First-principles data

We ran r2SCAN on r2SCAN+rVV10 geometries on one He atom in Ta3N5 in the amorphous state (site of lowest insertion energy in one supercell, nearest atom of the unperturbed glass 2.53 Å from its center, tightest contact He–N 2.57 Å) (remark: not checked against measurements; a learned potential made the glass) and found that its solution energy (from the free gas, negative if bound) is 0.34 eV.
We ran optB86b-vdW on r2SCAN geometries on the point defect Li_i in Ta4N3 (tantalum nitride) [I4/mmm] (NaCl-derived structure with ordered structural vacancies) (remark: not checked against measurements) and found that its solution energy (against bulk Li) is 3.70 eV.
When the point defect Mo_Ta in Ta4N5 (tantalum nitride) [I4/m] (chemical potentials bounded by the elemental phases or spontaneous vacancy formation, competing compounds not considered) is calculated with RPBE on r2SCAN geometries (remark: not checked against measurements), the solution energy (Ta-rich, Mo from bulk Mo) is 1.67 eV and the solution energy (N-rich, Mo from bulk Mo) is -0.10 eV.
When Co interstitial in a-LaAlO3 (-1 charge state, Fermi level at the middle of the gap, averaged over supercells using the most stable site in each) is calculated with HSE06 on r2SCAN geometries (remark: not checked against measurements; a learned potential made the glass; an electronic state is unsure), the solution energy (against a free Co atom) is 1.11 eV.
When the point defect Li_Nb in Nb4N3 (niobium nitride) [I4/mmm] (lowest of the nonequivalent sites, elemental-reference or zero-vacancy-energy bounds for the rich limits, equilibrium with other compounds disregarded) is calculated with r²SCAN (remark: not checked against measurements), the solution energy (Nb-rich, Li from bulk Li) is -0.03 eV and the solution energy (N-rich, Li from bulk Li) is -1.66 eV.
We ran r²SCAN on Co interstitial in a-Al2SiO5 (+1 charge state, Fermi level at the middle of the gap, averaged over supercells using the most stable site in each) (remark: not checked against measurements; a learned potential made the glass) and found that its solution energy (against bulk Co) is 1.57 eV and its solution energy (against a free Co atom) is -3.06 eV.
When Cl trapped at a vacancy of W in WC [P-6m2] (Cl next to 5 W and 5 C, host C displaced off the lattice sites, including the vacancy's formation, Cl taken from Cl2 gas, removed W referred to the pure element) is calculated with r²SCAN (remark: not checked against measurements), the solution energy (without zero-point energy) is 8.38 eV and the solution energy (with zero-point energy) is 8.43 eV.
We ran optB86b-vdW on r2SCAN geometries on the point defect Ti_Si in Ni2Si (nickel silicide) [Pnma] (remark: not checked against measurements) and found that its solution energy (against bulk Ti and bulk Si) is 0.45 eV.
We ran PBEsol on r2SCAN geometries on the point defect Zr_Mo in MoSi2 (molybdenum silicide) [I4/mmm] (remark: not checked against measurements; may not be converged with the cell's size) and found that its solution energy (against bulk Zr and bulk Mo) is 1.05 eV.
We ran RPBE on r2SCAN geometries on the point defect Cr_Ni in NiSi (nickel silicide) [Pnma] (remark: not checked against measurements) and found that its solution energy (against bulk Cr and bulk Ni) is 1.09 eV.
We ran RPBE on r2SCAN geometries on Cr on Ti's site in TiSi [Pnma] (remark: not checked against measurements) and found that its solution energy (against bulk Cr and bulk Ti) is 1.69 eV.
We ran RPBE on rescaled r2SCAN geometries on the V_C–B complex in ZrC (zirconium carbide) [Fm-3m] (B coordinated by 6 Zr, vacancy formation energy included, B from B2H6 releasing H2, removed C referenced to elemental C) (remark: not checked against measurements) and found that its solution energy (without zero-point energy) is 1.21 eV and its solution energy (with zero-point energy from r2SCAN) is 0.88 eV.
When Ir interstitial in a-Ga2O3 (+2 charge state, Fermi level at the middle of the gap, averaged over supercells using the most stable site in each) is calculated with r2SCAN+rVV10 on r2SCAN geometries (remark: not checked against measurements; a learned potential made the glass; charge or spin leaves the guest in some cells; the glass settled further in some cells), the solution energy (against bulk Ir) is 1.35 eV and the solution energy (against a free Ir atom) is -6.23 eV.
When the V_Si–O complex in VSi2 (vanadium silicide) [P6222] (O with 1 Si and 2 V neighbors, including Si vacancy formation, chemical potentials from gaseous O2 for O and the pure element for Si) is calculated with r2SCAN+rVV10 on rescaled r2SCAN geometries (remark: not checked against measurements), the solution energy (without zero-point energy) is 0.39 eV and the solution energy (with zero-point energy from r2SCAN) is 0.43 eV.
We ran PBEsol on r2SCAN geometries on the point defect Rh_i in Ti2AlN (titanium aluminum nitride) [P63/mmc] (remark: not checked against measurements) and found that its solution energy (against bulk Rh) is 0.89 eV.
We ran r²SCAN on the point defect Zn_i in TiTaN2 (titanium tantalum nitride) [I41/amd] (atomically ordered alloy) (remark: not checked against measurements) and found that its solution energy (against bulk Zn) is 8.63 eV.
We ran PBEsol on r2SCAN geometries on Ge interstitial in a-Ta4N (initially placed in the largest voids and relaxed, averaged over sites) (remark: not checked against measurements; a learned potential made the glass) and found that its solution energy (against bulk Ge) is -1.18 eV.
When interstitial Sb in Pd2Si [P-62m] is calculated with RPBE on r2SCAN geometries (remark: not checked against measurements; a lower, disordered structure isn't counted), the solution energy (against bulk Sb) is 1.01 eV.
We ran r2SCAN+rVV10 on rescaled r2SCAN geometries on the V_N–Ar complex in Ti2N (titanium nitride) [P42/mnm] (Ar coordination: 6 Ti, includes vacancy creation, reference states: gaseous Ar, pure element for removed N) (remark: not checked against measurements) and found that its solution energy (without zero-point energy) is 11.44 eV and its solution energy (with zero-point energy from r2SCAN) is 11.50 eV.
We ran r²SCAN on Zn on Al's site in Ru2Al3 [I4/mmm] (the lowest of the inequivalent sites) (remark: not checked against measurements) and found that its solution energy (against bulk Zn and bulk Al) is 1.28 eV.
When the point defect Be_i in Nb2N (niobium nitride) [P-31m] is calculated with r²SCAN (remark: not checked against measurements), the solution energy (against bulk Be) is 1.98 eV.
We ran optB86b-vdW on r2SCAN geometries on interstitial Mn in IrSi [Pnma] (remark: not checked against measurements) and found that its solution energy (against bulk Mn) is 1.36 eV.
When Ar trapped at a vacancy of Si in ZrSi2 [Cmcm] (the lowest of the inequivalent Si sites, Ar next to 12 Si and 4 Zr, including the vacancy's formation, Ar taken from Ar gas, removed Si referred to the pure element) is calculated with r²SCAN (remark: not checked against measurements), the solution energy (without zero-point energy) is 5.38 eV and the solution energy (with zero-point energy) is 5.41 eV.
When W interstitial in a-TiB2 (initially placed in the largest voids and relaxed, averaged over sites) is calculated with RPBE on r2SCAN geometries (remark: not checked against measurements; a learned potential made the glass; the glass settled further at some sites; an estimate, as the glass settled further at some sites), the solution energy (against bulk W) is -0.21 eV.
We ran PBEsol on rescaled r2SCAN geometries on interstitial N in TaSi2 [P6222] (most stable site, N next to 2 Si and 1 Ta, N taken from NH3 with release of H2) (remark: not checked against measurements) and found that its solution energy (without zero-point energy) is 2.87 eV and its solution energy (with zero-point energy from r2SCAN) is 2.48 eV.
When the point defect Mg_Zr in ZrB2 (zirconium boride) [P6/mmm] is calculated with optB86b-vdW on r2SCAN geometries (remark: not checked against measurements; may not be converged with the cell's size), the solution energy (against bulk Mg and bulk Zr) is 2.79 eV.
We ran HSE06 on r2SCAN geometries on Rh interstitial in a-Ge2As3Se5 (+3 charge state, Fermi level at the middle of the gap, averaged over supercells using the most stable site in each) (remark: not checked against measurements; a learned potential made the glass; the guest binds to a flaw of the glass in some cells; the glass settled further in some cells) and found that its solution energy (against a free Rh atom) is -3.37 eV.
We ran PBEsol on r2SCAN geometries on the point defect Ge_Mo in MoC (molybdenum carbide) [P-6m2] (chemical potentials bounded by the elemental phases or spontaneous vacancy formation, competing compounds not considered) (remark: not checked against measurements) and found that its solution energy (Mo-rich, Ge from bulk Ge) is 4.95 eV and its solution energy (C-rich, Ge from bulk Ge) is 4.50 eV.
We ran RPBE on r2SCAN geometries on Ga on Al's site in RuAl [Pm-3m] (remark: not checked against measurements) and found that its solution energy (against bulk Ga and bulk Al) is 0.73 eV.
We ran r²SCAN on the point defect Fe_N in NbN (niobium nitride) [P-6m2] (remark: not checked against measurements) and found that its solution energy (against bulk Fe and N2) is 8.96 eV.
When the point defect Ir_Rh in RhSi (rhodium silicide) [Pnma] (chemical potentials bounded by the elemental phases or spontaneous vacancy formation, competing compounds not considered) is calculated with optB86b-vdW on r2SCAN geometries (remark: not checked against measurements), the solution energy (Rh-rich, Ir from bulk Ir) is 0.22 eV and the solution energy (Si-rich, Ir from bulk Ir) is -1.35 eV.
When the point defect Fe_i in RuSi (ruthenium silicide) [Pm-3m] is calculated with r²SCAN (remark: not checked against measurements), the solution energy (against bulk Fe) is 6.36 eV.